DFT results

## TiTa₂NbC₄ [Cm], (010) biaxial strain, ε = +1.5%
PBE results
near-Fermi-level density of states (DOS, window half-width ≈ 0.2 eV): 0.321 states/eV per atom
E_strain: 9.786 meV/atom
average in-plane normal stress (+ tensile, − compressive): 9.236 GPa

## Bi₂ScSbSe₂Te₄, two-dimensional crystal
PBE results
remark: doubtful
VBM depth below vacuum: 5.45 eV

## Sc₂InBN₄ [R3̄m]
PET-OMAD-S (machine-learned potential) results
volume per atom: 10.1 Å^3/atom

## InGaN₂ [P6₃mc], pressure: 8 GPa
PBE results
remark: doubtful: the gap is so narrow that the bands may be inverted
harmonic average of the effective mass of holes over crystal directions: 0.721 m_0

## beta-Si₃N₄ [P6₃/m], (0001) biaxial strain, ε = +0.8%
PET-OMAD-S (machine-learned potential) results
E_strain: 2.196 meV/atom
average in-plane normal stress (+ tensile, − compressive): 4.162 GPa

## Pt₂SiO₄ [Fd3̄m]
WC results
theoretical band gap Eg: 0.00 eV

## B1 RbF
r2SCAN results
direction-averaged optical dielectric constant: 2.038
long-wavelength index of refraction (isotropic average): 1.427
linear birefringence (e-ray index minus o-ray index): 0.000
measured: electronic permittivity 1.9 (table mostly at 300 K), refractive index 1.394 (at 750 nm)

## Rb₂PbO₃ [Cmcm], -0.8% [100] uniaxial strain
PBEsol results
lattice parameter a: 10.70 Å
lattice parameter b: 7.496 Å
unit-cell parameter c: 6.027 Å
mass per unit volume: 5.858 g/cm3
mean nearest-neighbour distance: 2.318 Å
smallest first-neighbour distance of lead: 2.031 Å
measured: unstrained Rb2PbO3 (Pnma): density 5.84 g/cm³ (single crystal, X-ray density, X-ray diffraction)